DFT results

r2SCAN run on V4Co5Sb5 (space group I-4, no. 82) finished: highest phonon frequency = 346 cm-1, highest longitudinal phonon frequency at gamma = 346 cm-1, mean phonon frequency = 212 cm-1, Debye temperature of the mean phonon frequency = 407 K, widest phonon gap = 15 cm-1, zero point energy = 39.4 meV/atom
r2SCAN run on Ho2SiO4S (space group Pbcm) finished: highest phonon frequency = 1030 cm-1, highest longitudinal phonon frequency at gamma = 1022 cm-1, mean phonon frequency = 382 cm-1, Debye temperature of the mean phonon frequency = 733 K, widest phonon gap = 255 cm-1, zero point energy = 71.1 meV/atom
r2SCAN+rVV10 run on CsCl-type USb (remark: may be too low, without LO-TO splitting) finished: highest phonon frequency = 145 cm-1
r2SCAN run on BaSnO2 (space group P2_1/c, no. 14) finished: highest phonon frequency = 621 cm-1, mean phonon frequency = 222 cm-1, Debye temperature of the mean phonon frequency = 425 K, widest phonon gap = 44 cm-1, zero point energy = 41.2 meV/atom, isochoric specific heat at 298 K = 0.305 J/(g K)
r2SCAN run on D019 Mn3Ga (space group P6_3/mmc, no. 194) finished: highest phonon frequency = 254 cm-1, mean phonon frequency = 166 cm-1, Debye temperature of the mean phonon frequency = 319 K, widest phonon gap = 0 cm-1, zero point energy = 30.9 meV/atom, isochoric specific heat at 298 K = 0.402 J/(g K)
r2SCAN+U run on Co2Mn3O8 (space group Pmn2_1, no. 31) finished: highest phonon frequency = 722 cm-1, mean phonon frequency = 411 cm-1, Debye temperature of the mean phonon frequency = 788 K, widest phonon gap = 0 cm-1, zero point energy = 76.3 meV/atom, isochoric specific heat at 298 K = 0.565 J/(g K)
r2SCAN+U run on NiV2O6 (space group C2/m, no. 12) finished: highest phonon frequency = 993 cm-1, highest longitudinal phonon frequency at gamma = 993 cm-1, mean phonon frequency = 407 cm-1, Debye temperature of the mean phonon frequency = 780 K, widest phonon gap = 0 cm-1, zero point energy = 75.6 meV/atom
r2SCAN run on La3ZnAlS7 (space group P6_3, no. 173) finished: highest phonon frequency = 487 cm-1, highest longitudinal phonon frequency at gamma = 487 cm-1, mean phonon frequency = 202 cm-1, Debye temperature of the mean phonon frequency = 388 K, widest phonon gap = 63 cm-1, zero point energy = 37.6 meV/atom